Q: What does PBE+U give for Cr₂Sr₂SiO₇ [P2₁]?
A: The cell volume per atom is 14 Å3/atom.

Q: What does LDA give for SiSn [F4̄3m] (remark: doubtful: it includes the strain energy of another functional's geometry)?
A: The energy relative to the Cm phase is 31.40 meV/atom.